Computed values

formula	symmetry	system	theory	remark	specific surface energy [J m⁻²]
CrFe4Mn3Ti3Zr	Cm, No. 8	(010) facet	DFT-r2SCAN	-	2.2
V3CoNi2Si3	P21/c	(210) surface	DFT-r2SCAN	-	2.7
HfMn2Ti4	R-3m, No. 166	(01-12) facet	DFT-r2SCAN	-	1.9
ScV4Pt5	P4/m	(201) surface	DFT-PBEsol	-	2.6
CaTcO3	Pnma	(100) surface	DFT-r2SCAN	-	1.6
FeNi2Pt2	P4/m, No. 83	(201) facet	DFT-r2SCAN	-	2.1
K3Cu2O5	Cmmm	(401) surface	r2SCAN+U	-	0.3
FH6MnO11Zn5	P3m1, No. 156	(11-21) facet, NSP calculation	DFT-r2SCAN	-	0.4
Sr2Mn2ZnAs2O2	I4/mmm	(112) surface	DFT-r2SCAN	perhaps lowered by a distortion	1.7
AlNbRh2	P4/mmm, No. 123	(101) facet	DFT-r2SCAN	-	2.7
IrO6Te	R-3, No. 148	(01-12) facet	DFT-r2SCAN	-	0.8
niobium oxyphosphate	C2/m, No. 12	(001) facet	DFT-r2SCAN	-	0.4
Cu2S2Sr	I4_1/amd, No. 141	(001) facet	DFT-r2SCAN	-	0.5
AsLiMn	P4/nmm, No. 129	(103) facet	DFT-r2SCAN	-	0.7
AlCu3Ir6Pt2S16	I-42m, No. 121	(112) facet	DFT-r2SCAN	may be polar	1.0
F6FeMo	P2/c, No. 13	(010) facet	r2SCAN+U	-	0.7
AlCrGa2Ru4	P4/mmm, No. 123	(112) facet	DFT-r2SCAN	-	2.2
aluminum phosphate	P2_1, No. 4	(10-1) facet	DFT-r2SCAN	-	0.7
NaHgBi	Pnma	(012) surface	r2SCAN+rVV10	perhaps lowered by a distortion	0.4
arsenic triselenide	C2/m, No. 12	(40-1) facet	r2SCAN+rVV10	-	0.3
GSO (gadolinium oxyorthosilicate)	-	(100) facet	DFT-r2SCAN	-	0.8
Ga2Ir3Mn	P-3m1, No. 164	(10-12) facet	DFT-r2SCAN	-	1.9
CuMnP	P-62m, No. 189	(30-32) facet	DFT-r2SCAN	-	0.9
NiPtF6	Fm-3m	(100) surface	DFT-r2SCAN	perhaps lowered by a distortion	0.8
C3Mg2Mn2	C2/m, No. 12	(201) facet	DFT-r2SCAN	-	1.4
N5Nb4V	P6_3/mmc, No. 194	(10-12) facet	DFT-r2SCAN	-	2.8
ScBe4C2N	R3m	(01-18) surface	DFT-r2SCAN	may be polar	1.4
La2CuIn	Fm-3m	(331) surface	DFT-PBEsol	-	0.8
Ba6Bi2O11	P1	(1-22) surface	DFT-r2SCAN	may be polar	0.8
CsCl-type cesium auride	Pm-3m, No. 221	(221) facet	DFT-r2SCAN	-	0.2
K2Na7Sb3	P-3m1, No. 164	(0001) facet	DFT-r2SCAN	-	0.3
Al2MnRh	I4/mmm, No. 139	(101) facet	DFT-PBEsol	-	2.1